DFT results

self-supported h-BN sheet one atomic layer thick, one impact of a neutral 35 eV Ar atom, incident along the normal, aimed at a point 0.1 Å from the highest B atom, on a line that passes 0.10 Å from B at the top and 1.38 Å from N at the top, slab at 0 K, depths below the host's highest atom, negative above it; r²SCAN molecular dynamics (remark: one trajectory, not a mean); potential energy gained by the system at time 65.9 fs 19.88 eV; potential energy gained by the system at time 107.3 fs 16.32 eV; potential energy gained by the system at time 134.6 fs 15.28 eV; potential energy gained by the system at time 175.6 fs 17.09 eV; potential energy gained by the system at time 255.8 fs 12.84 eV